Formula & Space group & System & Functional & Remark & Result \\
\hline
trigonal Pt$_5$SSe$_8$Te & P3m1 & +2% equibiaxial strain in (0001) & r2SCAN meta-GGA & - & density of electronic states g(E) within roughly 0.4 eV on either side of the Fermi level 0.283 states/eV per atom \\
monoclinic FeIrLaSi$_2$ & C2 & - & OFR2 & - & density of electronic states g(E) within roughly 0.4 eV on either side of the Fermi level 0.519 states/eV per atom \\
tetragonal Br$_2$CrFGa & P4/mmm & FM & WC & - & density of electronic states g(E) within roughly 0.4 eV on either side of the Fermi level 0.172 states/eV per atom; spin polarization near the Fermi level 90.90 %; largest single-site spin moment (m$_{max}$) 3.405 μB \\
V5Ge3 & P63/mcm & +2% uniaxial strain along [1-100] & r2SCAN meta-GGA & doubtful & density of electronic states g(E) within roughly 0.4 eV on either side of the Fermi level 0.695 states/eV per atom; spin polarization near the Fermi level 15.43 %; largest single-site spin moment (m$_{max}$) 1.178 μB; strain energy per atom 3.868 meV atom⁻¹; uniaxial stress (+ tensile, − compressive) 4.637 GPa \\
rhombohedral Fe$_9$Hf$_2$Sc & R$\bar{3}$m & - & OFR2 & - & density of electronic states g(E) within roughly 0.4 eV on either side of the Fermi level 0.776 states/eV per atom; spin polarization near the Fermi level 1.68 %; largest single-site spin moment (m$_{max}$) 2.389 μB \\
tetragonal FeIr$_2$Zn & P4/mmm & +3% equibiaxial strain in (001) & TPSS & - & density of electronic states g(E) within roughly 0.4 eV on either side of the Fermi level 0.780 states/eV per atom; largest single-site spin moment (m$_{max}$) 2.601 μB \\
Mo5Ge3 & I4/mcm & +2.25% shear strain between [100] and [001] & vdW-DF3-opt2 & - & density of electronic states g(E) within roughly 0.4 eV on either side of the Fermi level 0.689 states/eV per atom \\
MnIrO4 & P21 & on the lattice of MnCoO4 & rVV10 & - & density of electronic states g(E) within roughly 0.4 eV on either side of the Fermi level 0.395 states/eV per atom; spin polarization near the Fermi level 37.81 %; Voigt–Reuss–Hill shear modulus 32.29 GPa; E$_{VRH}$ 88.21 GPa; largest single-site spin moment (m$_{max}$) 2.463 μB; ν$_{VRH}$ 0.366 \\
monoclinic LaS$_2$Tl & P2/m & 67% unlike-species pairs, P2/m ordering & GGA-PBEsol & - & density of electronic states g(E) within roughly 0.4 eV on either side of the Fermi level 0.311 states/eV per atom; relative energy E$_{rel}$ (reference: R$\bar{3}$m ordering) 161.6 meV atom⁻¹ \\
tetragonal CdPbS$_4$Tl$_2$ & P4$_2$/mcm & - & GGA-PBEsol & - & density of electronic states g(E) within roughly 0.4 eV on either side of the Fermi level 0.414 states/eV per atom; relative energy E$_{rel}$ (reference: I$\bar{4}$2m ordering) 57.65 meV atom⁻¹ \\
trigonal C$_6$Si$_3$TaTi$_2$ & P3m1 & - & MGGAC & - & density of electronic states g(E) within roughly 0.4 eV on either side of the Fermi level 0.238 states/eV per atom \\
trigonal AgB$_2$Cl$_8$Ni & P$\bar{3}$m1 & - & vdW-DF-C09 & doubtful: the average over energy may be far from the value at the Fermi level itself, and can even change the other way & density of electronic states g(E) within roughly 0.4 eV on either side of the Fermi level 0.268 states/eV per atom \\
rhombohedral FeO$_6$Pb$_2$Sn & R$\bar{3}$ & 0% unlike-species pairs, R$\bar{3}$ ordering & r2SCAN meta-GGA & - & density of electronic states g(E) within roughly 0.4 eV on either side of the Fermi level 0.147 states/eV per atom; spin polarization near the Fermi level 93.82 %; largest single-site spin moment (m$_{max}$) 3.450 μB \\
monoclinic AgBi$_2$In$_8$ & C2/m & -2.4% equibiaxial strain in (100) & vdW-DF-cx & - & density of electronic states g(E) within roughly 0.4 eV on either side of the Fermi level 0.453 states/eV per atom \\
hexagonal As$_2$CuLaNaNi & P$\bar{6}$m2 & +0.8% equibiaxial strain in (0001) & DFT-LDA & - & density of electronic states g(E) within roughly 0.4 eV on either side of the Fermi level 0.564 states/eV per atom \\
orthorhombic Nb$_5$P$_6$Ta & Amm2 & ε$_{biax}$ = -3% in the (100) plane, all other strains zero & r2SCAN meta-GGA & - & density of electronic states g(E) within roughly 0.4 eV on either side of the Fermi level 0.240 states/eV per atom; strain energy per atom 39.01 meV atom⁻¹; average in-plane stress (tensile positive) -13.68 GPa \\
tetragonal Hf$_2$NOZr$_6$ & I4/mmm & - & GGA-PBEsol & - & density of electronic states g(E) within roughly 0.4 eV on either side of the Fermi level 0.804 states/eV per atom \\
LiMgCu12Al2 & Imm2 & +1.6% biaxial strain in the (010) plane & GGA-PBEsol & - & density of electronic states g(E) within roughly 0.4 eV on either side of the Fermi level 0.279 states/eV per atom; strain energy per atom 5.126 meV atom⁻¹; average in-plane stress (tensile positive) 4.032 GPa \\
hexagonal Sb$_3$Te$_4$ & P6$_3$/m & using the Sb$_3$Se$_4$ cell parameters & GGA-PBEsol & - & density of electronic states g(E) within roughly 0.4 eV on either side of the Fermi level 0.487 states/eV per atom \\
rhombohedral Cr$_4$V$_3$ & R$\bar{3}$ & P = 7.5 GPa & optB88-vdW & - & density of electronic states g(E) within roughly 0.4 eV on either side of the Fermi level 0.820 states/eV per atom \\
orthorhombic Co$_6$HfSi$_6$TiZr & Fmm2 & - & GGA-PBEsol & - & density of electronic states g(E) within roughly 0.4 eV on either side of the Fermi level 0.582 states/eV per atom \\
triclinic AsCuN$_2$ & P1 & - & SCAN & - & density of electronic states g(E) within roughly 0.4 eV on either side of the Fermi level 0.428 states/eV per atom \\
orthorhombic Ir$_2$Ni & Fmmm & - & GGA-PBEsol & - & density of electronic states g(E) within roughly 0.4 eV on either side of the Fermi level 1.305 states/eV per atom \\
rhombohedral AlSnV$_6$ & R$\bar{3}$ & - & r2SCAN meta-GGA & - & density of electronic states g(E) within roughly 0.4 eV on either side of the Fermi level 1.365 states/eV per atom \\